crystal; system; theory; remark; D(0 K) [eV]
gas-phase dissociation SiBr(NMe2)2⁻ → Si(NMe2)2 + Br⁻; -; ωB97M-V//ωB97X-D3(BJ); not checked against measurements; 0.72
the gas-phase dissociation H2NO⁻ → HNO⁻ + H; -; ωB97M-V//ωB97X-D3(BJ); not checked against measurements; 2.47
gas-phase dissociation Al(tBu)3⁻ → Al(tBu)2 + tBu⁻; -; ωB97M-V//ωB97X-D3(BJ); not checked against measurements; 3.29
gas-phase dissociation Pt(acac)2⁻ → Pt(acac)⁻ + acac; acac: acetylacetonato; ωB97M-V//ωB97X-D3(BJ); not checked against measurements; 3.68